Simulation summary

Crystal, Space group, System, Functional, Remark, Result
Pt2Al3, P-3m1, (01-11) surface, RPBE, on (01−11), barrier to splitting gaseous O2 in RPBE 0.00 eV
Ca₂Pt₇InAs₃, "I4̄m2, No. 119", (116) surface plane, RPBE, on (116), barrier to splitting gaseous O2 in RPBE 0.00 eV
CaPtGe, "Pnma, No. 62", (101) surface plane, RPBE, "on (101), with the saddle 2.63 eV below the gas", barrier to splitting gaseous O2 in RPBE 0.00 eV
CuSe₂, "Pnnm, No. 58", (010) surface plane, RPBE, "on (010), nearest to Se", barrier to splitting gaseous O2 in RPBE 0.92 eV; transition-state energy for splitting O2 in RPBE 0.919 eV
Pd₆Au₂Al, "P4₂/mnm, No. 136", (301) surface plane, RPBE, "on (301), with the saddle 0.51 eV below the gas", barrier to splitting gaseous O2 in RPBE 0.00 eV
ScRh₃Ga₂, "Cmmm, No. 65", (010) surface plane, RPBE, on (010), barrier to splitting gaseous O2 in RPBE 0.00 eV
MgAg₇Zn₄, "P1̄, No. 2", (1̄21) surface plane, RPBE, "on (−121), with the saddle 0.87 eV below the gas", barrier to splitting gaseous O2 in RPBE 0.00 eV
Cu₈As, "I4/mmm, No. 139", (301) surface plane, RPBE, "on (301), nearest to Cu", barrier to splitting gaseous O2 in RPBE 0.10 eV
epsilon1-Cu₃Ge, -, (001) surface plane, RPBE, "on (001), nearest to Ge", barrier to splitting gaseous O2 in RPBE 0.07 eV
NiTe, "R3̄m, No. 166", (0001) surface plane, RPBE, "on (0001), nearest to Te", barrier to splitting gaseous O2 in RPBE 1.44 eV; transition-state energy for splitting O2 in RPBE 1.44 eV; energy of O2's fragments side by side in RPBE 0.39 eV
Pt₂Ge₃, "Pnma, No. 62", (410) surface plane, RPBE, on (410), barrier to splitting gaseous O2 in RPBE 0.00 eV
Pt₅Ge₂, "C2/c, No. 15", (100) surface plane, RPBE, "on (100), next to Ge and Pt", barrier to splitting gaseous O2 in RPBE 0.60 eV; transition-state energy for splitting O2 in RPBE 0.59 eV; energy of O2's fragments side by side in RPBE -1.39 eV